{"compound": "amorphous InGaZnO4 of low density (4.75 g/cm³)", "system": "O atom (neighbours Ga at 1.83 Å (which has 4 O), Zn at 1.88 Å (4 O), In at 2.26 Å (5 O); 3.76 Å from the defect) at an O vacancy holding two H (charge 0; as two H on metals; the missing O was bonded to 1 In and 3 Zn; nearest metals Zn at 1.8 Å, In at 1.9 Å, Zn at 2.0 Å, Zn at 3.2 Å and Zn at 3.2 Å)", "method": "DFT (r2SCAN)", "remark": "not checked against measurements; a learned potential made the glass; includes a lasting rearrangement of the glass; with the core hole its sign may differ", "O 1s binding energy shift in the initial-state approximation, relative to the O mean in the pristine film [eV]": -0.92, "change in the atom's initial-state O 1s binding energy on introducing the defect [eV]": -0.99}
{"compound": "amorphous indium-gallium oxide (1:5 In:Ga)", "system": "O atom (bonded to 1 In and 2 Ga; 3.94 Å from the defect) at interstitial H (charge +1; as a hydroxyl; nearest metals Ga at 2.4 Å, Ga at 2.5 Å, Ga at 2.6 Å, Ga at 3.0 Å and Ga at 3.4 Å)", "method": "DFT (r2SCAN)", "remark": "not checked against measurements; a learned potential made the glass; without the cell's charged background, about 0.2 eV higher per unit of positive charge; with the core hole its sign may differ", "O 1s binding energy shift in the initial-state approximation, relative to the O mean in the pristine film [eV]": -0.25, "change in the atom's initial-state O 1s binding energy on introducing the defect [eV]": -0.07}
{"compound": "a-InGaZnO (In:Ga:Zn = 1:4:1)", "system": "O atom (bonded to 2 In and 2 Ga; 2.76 Å from the defect) at an O vacancy holding one H (charge +1; as H on metal; the missing O was bonded to 1 In and 3 Ga; nearest metals Ga at 1.9 Å, Ga at 2.1 Å, Ga at 2.5 Å, In at 2.5 Å and Ga at 3.2 Å)", "method": "DFT (r2SCAN)", "remark": "not checked against measurements; a learned potential made the glass; without the cell's charged background, about 0.2 eV higher per unit of positive charge; with the core hole its sign may differ", "O 1s binding energy shift in the initial-state approximation, relative to the O mean in the pristine film [eV]": -0.09, "change in the atom's initial-state O 1s binding energy on introducing the defect [eV]": 0.28}
{"compound": "a-InGaZnO (In:Ga:Zn = 1:3:2)", "system": "O atom (bonded to 1 In, 2 Ga and 1 Zn; 3.26 Å from the defect) at an O vacancy holding one H (charge +1; as H on metal; the missing O was bonded to 2 In, 1 Ga and 1 Zn; nearest metals In at 2.0 Å, Zn at 2.1 Å, In at 2.4 Å, Ga at 3.0 Å and Ga at 3.3 Å)", "method": "DFT (r2SCAN)", "remark": "not checked against measurements; a learned potential made the glass; without the cell's charged background, about 0.2 eV higher per unit of positive charge; with the core hole its sign may differ", "O 1s binding energy shift in the initial-state approximation, relative to the O mean in the pristine film [eV]": 0.32, "change in the atom's initial-state O 1s binding energy on introducing the defect [eV]": 0.35}
{"compound": "amorphous gallium-zinc oxide (1:1 Ga:Zn)", "system": "O atom (bonded to 1 Ga and 2 Zn; 3.39 Å from the defect) at interstitial H (charge +1; as a hydroxyl; nearest metals Ga at 2.4 Å, Zn at 2.6 Å, Ga at 3.2 Å, Zn at 3.4 Å and Zn at 3.6 Å)", "method": "DFT (r2SCAN)", "remark": "not checked against measurements; a learned potential made the glass; includes a lasting rearrangement of the glass; without the cell's charged background, about 0.2 eV higher per unit of positive charge; with the core hole its sign may differ", "O 1s binding energy shift in the initial-state approximation, relative to the O mean in the pristine film [eV]": -0.76, "change in the atom's initial-state O 1s binding energy on introducing the defect [eV]": -0.02}
{"compound": "amorphous indium-zinc oxide (2:1 In:Zn)", "system": "O atom (neighbours Zn at 1.96 Å (which has 5 O), In at 2.07 Å (5 O), In at 2.25 Å (6 O), In at 2.30 Å (6 O)), pristine, quenched model 5", "method": "DFT (r2SCAN)", "remark": "not checked against measurements; a learned potential made the glass", "O 1s binding energy shift in the initial-state approximation, relative to the O mean in the pristine film [eV]": -0.17}
{"compound": "amorphous indium-zinc oxide (1:3 In:Zn)", "system": "O atom (bonded to 2 In and 2 Zn; 2.61 Å from the defect) at interstitial H (charge -1; as a hydroxyl; nearest metals Zn at 2.4 Å, Zn at 2.7 Å, Zn at 2.7 Å, In at 2.8 Å and In at 2.9 Å)", "method": "DFT (r2SCAN)", "remark": "not checked against measurements; a learned potential made the glass; it may ionize in a larger cell; metals trap two of the electrons, and in HSE06 such forms are almost never as stable as charge +1; includes a lasting rearrangement of the glass; without the cell's charged background, about 0.2 eV higher per unit of positive charge; with the core hole its sign may differ", "O 1s binding energy shift in the initial-state approximation, relative to the O mean in the pristine film [eV]": 0.11, "change in the atom's initial-state O 1s binding energy on introducing the defect [eV]": -0.09}
{"compound": "a-Ga₂O₃", "system": "O atom (bonded to 3 Ga; to 2 Ga without the defect; 2.92 Å from the defect) at an O vacancy (charge +2; the missing O was bonded to 3 Ga; nearest metals Ga at 1.8 Å, Ga at 2.5 Å, Ga at 2.5 Å, Ga at 2.5 Å and Ga at 3.1 Å)", "method": "DFT (r2SCAN)", "remark": "not checked against measurements; a learned potential made the glass; includes a lasting rearrangement of the glass; without the cell's charged background, about 0.2 eV higher per unit of positive charge; with the core hole its sign may differ", "O 1s binding energy shift in the initial-state approximation, relative to the O mean in the pristine film [eV]": 0.24, "change in the atom's initial-state O 1s binding energy on introducing the defect [eV]": 0.70}
{"compound": "amorphous indium-zinc oxide (1:2 In:Zn)", "system": "O atom (bonded to 2 In and 2 Zn; 3.32 Å from the defect) at an O vacancy (charge +2; the missing O was bonded to 1 In and 3 Zn; nearest metals Zn at 2.3 Å, In at 2.4 Å, Zn at 2.8 Å, Zn at 2.9 Å and Zn at 3.0 Å)", "method": "DFT (r2SCAN)", "remark": "not checked against measurements; a learned potential made the glass; without the cell's charged background, about 0.2 eV higher per unit of positive charge; with the core hole its sign may differ", "O 1s binding energy shift in the initial-state approximation, relative to the O mean in the pristine film [eV]": 0.01, "change in the atom's initial-state O 1s binding energy on introducing the defect [eV]": 0.17}
{"compound": "a-InGaZnO (In:Ga:Zn = 3:2:1)", "system": "O atom (bonded to 1 In, 1 Ga and 1 Zn; 3.59 Å from the defect) at an O vacancy (charge 0; the missing O was bonded to 1 Ga and 3 Zn; nearest metals Zn at 1.6 Å, Ga at 1.7 Å, Zn at 2.3 Å, Zn at 2.5 Å and In at 3.2 Å)", "method": "DFT (r2SCAN)", "remark": "not checked against measurements; a learned potential made the glass; with the core hole its sign may differ", "O 1s binding energy shift in the initial-state approximation, relative to the O mean in the pristine film [eV]": 0.20, "change in the atom's initial-state O 1s binding energy on introducing the defect [eV]": 0.21}
{"compound": "amorphous gallium-zinc oxide (1:2 Ga:Zn)", "system": "O atom (bonded to 1 Ga and 2 Zn; to 1 Ga and 3 Zn without the defect; 3.45 Å from the defect) at interstitial H (charge -1; as a hydroxyl; nearest metals Zn at 2.2 Å, Zn at 2.4 Å, Zn at 2.4 Å, Zn at 2.5 Å and Zn at 2.6 Å)", "method": "DFT (r2SCAN)", "remark": "not checked against measurements; a learned potential made the glass; metals trap two of the electrons, and in HSE06 such forms are almost never as stable as charge +1; includes a lasting rearrangement of the glass; without the cell's charged background, about 0.2 eV higher per unit of positive charge; with the core hole its sign may differ", "O 1s binding energy shift in the initial-state approximation, relative to the O mean in the pristine film [eV]": -0.59, "change in the atom's initial-state O 1s binding energy on introducing the defect [eV]": -0.06}
{"compound": "a-InGaZnO (In:Ga:Zn = 1:2:1)", "system": "O atom (bonded to 3 Ga; 3.85 Å from the defect) at interstitial H (charge +1; as a hydroxyl; nearest metals Ga at 2.5 Å, Ga at 2.5 Å, Zn at 2.9 Å, In at 3.0 Å and In at 3.9 Å)", "method": "DFT (r2SCAN)", "remark": "not checked against measurements; a learned potential made the glass; without the cell's charged background, about 0.2 eV higher per unit of positive charge; with the core hole its sign may differ", "O 1s binding energy shift in the initial-state approximation, relative to the O mean in the pristine film [eV]": 0.81, "change in the atom's initial-state O 1s binding energy on introducing the defect [eV]": 0.15}
{"compound": "amorphous indium-gallium oxide (2:1 In:Ga)", "system": "O atom (bonded to 2 In and 1 Ga; 3.27 Å from the defect) at interstitial H (charge -1; as a hydroxyl; nearest metals In at 2.5 Å, Ga at 2.7 Å, In at 2.8 Å, In at 2.8 Å and Ga at 2.9 Å)", "method": "DFT (r2SCAN)", "remark": "not checked against measurements; a learned potential made the glass; it may ionize in a larger cell; metals trap two of the electrons, and in HSE06 such forms are almost never as stable as charge +1; includes a lasting rearrangement of the glass; without the cell's charged background, about 0.2 eV higher per unit of positive charge; with the core hole its sign may differ", "O 1s binding energy shift in the initial-state approximation, relative to the O mean in the pristine film [eV]": -0.42, "change in the atom's initial-state O 1s binding energy on introducing the defect [eV]": 0.05}
{"compound": "a-InGaZnO (In:Ga:Zn = 1:1:4)", "system": "O atom (bonded to 2 In and 1 Ga; 3.39 Å from the defect) at interstitial H (charge +1; as a hydroxyl; nearest metals Zn at 2.3 Å, Ga at 2.6 Å, Ga at 2.7 Å, In at 2.9 Å and Zn at 2.9 Å)", "method": "DFT (r2SCAN)", "remark": "not checked against measurements; a learned potential made the glass; without the cell's charged background, about 0.2 eV higher per unit of positive charge; with the core hole its sign may differ", "O 1s binding energy shift in the initial-state approximation, relative to the O mean in the pristine film [eV]": -0.20, "change in the atom's initial-state O 1s binding energy on introducing the defect [eV]": 0.20}
{"compound": "amorphous indium-zinc oxide (1:1 In:Zn)", "system": "O atom (bonded to 3 In and 1 Zn; 2.88 Å from the defect) at interstitial H (charge -1; as a hydroxyl; nearest metals In at 2.5 Å, In at 2.5 Å, In at 2.7 Å, Zn at 2.8 Å and In at 2.9 Å)", "method": "DFT (r2SCAN)", "remark": "not checked against measurements; a learned potential made the glass; it may ionize in a larger cell; metals trap two of the electrons, and in HSE06 such forms are almost never as stable as charge +1; without the cell's charged background, about 0.2 eV higher per unit of positive charge; with the core hole its sign may differ", "O 1s binding energy shift in the initial-state approximation, relative to the O mean in the pristine film [eV]": 0.07, "change in the atom's initial-state O 1s binding energy on introducing the defect [eV]": 0.06}
{"compound": "amorphous indium-gallium oxide (1:2 In:Ga)", "system": "O atom (bonded to 1 In and 2 Ga; 3.87 Å from the defect) at interstitial H (charge -1; as a hydroxyl; nearest metals Ga at 2.5 Å, Ga at 2.6 Å, In at 2.8 Å, In at 3.0 Å and In at 3.1 Å)", "method": "DFT (r2SCAN)", "remark": "not checked against measurements; a learned potential made the glass; metals trap two of the electrons, and in HSE06 such forms are almost never as stable as charge +1; includes a lasting rearrangement of the glass; without the cell's charged background, about 0.2 eV higher per unit of positive charge; with the core hole its sign may differ", "O 1s binding energy shift in the initial-state approximation, relative to the O mean in the pristine film [eV]": 0.30, "change in the atom's initial-state O 1s binding energy on introducing the defect [eV]": 0.08}